bare W(110) slab, surface W atom (bonded to 10 W, and to C and Ni of the adsorbate; level with the adsorbate-free surface's top heavy atom; one of 2 alike) beside the adsorbed product of the step Ni(CO)4 → Ni(CO)3* + CO*, surface concentration Γ = 0.88 nm⁻² | PBEsol ΔSCF on r²SCAN+rVV10 geometries (remark: its lab check passed, but had no case like this; the product may have lower forms) | W 4f7/2 core-level binding energy relative to EF (calibrated against one experimental peak) 31.17 eV | binding energy offset of the tungsten 4f7/2 photoemission peak from the substrate's own peak -0.22 eV